MgPt$_{2}$Zn [I4/mmm]
functional: PBEsol
electron-phonon resistivity at 300 K: 3.4 μΩ·cm

SrCu$_{4}$P$_{3}$ [P4/mmm]
functional: r²SCAN
electron-phonon resistivity at 300 K: 21.3 μΩ·cm